| Formula | Space group | Case | Functional | Remark | Result |
|---|---|---|---|---|---|
| cubic PbNi2Sc | Fm-3m, cubic | - | PBEsol | - | bulk elastic modulus 130 GPa |
| cubic NbKF6 | Fm-3m, cubic | - | SevenNet-0 (machine-learned potential) | - | frequency of the lowest Γ-point optical mode (negative values denote imaginary frequencies) 35.20 cm-1 |
| kesterite ZnAg2GeSe4 | - | - | LDA | - | formation energy per atom -0.3 eV atom⁻¹ |
| rhombohedral KCsBrI | R3m, rhombohedral | +1% [0001] uniaxial strain | HSE06 | - | theoretical lowest direct bandgap 4.750 eV |
| monoclinic GaInCu2O4 | P2/m, monoclinic | - | BLYP | doubtful: it includes the strain energy of another functional's geometry | formation energy per atom -1.2 eV atom⁻¹ |
| CdAlSbSe | R3m | -3% biaxial strain in the (0001) plane, other dimensions held | HSE06 | without LO-TO splitting | top zone-centre optical mode 364 cm-1 |
| Zr4Fe2Pt2Bi3Sb | C2 | - | PET-OMat-S (machine-learned potential) | - | bulk elastic modulus 125 GPa |
| orthorhombic NiP2 | Pnnm, orthorhombic | - | r2SCAN | without LO-TO splitting | top zone-centre optical mode 476 cm-1 |
| chalcopyrite SnCdSb2 | - | biaxial ε∥ = -2.4%, (100) plane | PET-MAD-S 1.6+D3(BJ) (machine-learned potential) | without LO-TO splitting | top zone-centre optical mode 192 cm-1 |
| trigonal Zr2HfBa3O9 | P-3m1, trigonal | under +2.25% shear between [0001] and [11-20] | evGW0@r2SCAN | - | theoretical VBM–CBM gap 5.0 eV |
| tetragonal W5HfTa2 | P-4m2, tetragonal | - | r2SCAN | - | volume per atom 17 A^3/atom |
| TiNb5 | C2/m | - | HISS | - | frequency of the lowest Γ-point optical mode (negative values denote imaginary frequencies) 109.0 cm-1 |
| MnHgSe2 | R-3m | - | AM05 | - | theoretical VBM–CBM gap 0.0 eV |
| orthorhombic CuHg7 | Fmmm, orthorhombic | - | r2SCAN | - | theoretical VBM–CBM gap 0.0 eV |
| rhombohedral Ga3GdO6 | R3, rhombohedral | -1.2% [0001] uniaxial strain | HSE06 | - | theoretical VBM–CBM gap 4.6 eV |
| rhombohedral Ta5Si | R-3m, rhombohedral | - | HSE06 | - | theoretical VBM–CBM gap 0.0 eV |
| trigonal BaSi2 | - | biaxial ε∥ = -0.75%, (10-10) plane | r2SCAN+rVV10+SOC | - | mean density of states in a window of roughly ±0.2 eV centred on EF 0.312 states/eV per atom; mean magnitude of the group velocity on the Fermi surface 5.797 10⁵ m/s; strain energy per atom 0.941 meV/atom; average in-plane stress (σxx + σyy)/2 (tensile > 0) -0.751 GPa |
| tetragonal Ni2TiZrGe4 | P4mm, tetragonal | - | SCAN+rVV10 | - | mean density of states in a window of roughly ±0.2 eV centred on EF 0.667 states/eV per atom |
| BaCoNiAs2 | I-4m2 | - | HSE06 | doubtful: it relaxed to a cell whose proportions differ from the given one's by over 8% | net magnetization 0.5 μB per atom |
| BaSrZn2Si2 | P-3m1 | - | HSE12 | - | volume per atom 26 A^3/atom |
| triclinic W8MoTa | P-1, triclinic | - | BEEF-vdW | - | volume per atom 16 A^3/atom |
| wurtzite AlSb | P63mc, hexagonal | biaxial ε∥ = -0.75%, (0001) plane | rSCAN | - | strain energy per atom 1.360 meV/atom; average in-plane stress (σxx + σyy)/2 (tensile > 0) -0.992 GPa |
| CuBC4N4 | P-43m | +2.4% biaxial strain in the (111) plane | PET-OMAD-S (machine-learned potential) | - | strain energy per atom 2.673 meV/atom; average in-plane stress (σxx + σyy)/2 (tensile > 0) 1.533 GPa |
| tetragonal Mg4SSe2Te | P-4m2, tetragonal | +0.8% [110] uniaxial strain | r2SCAN | - | volume per atom 27 A^3/atom |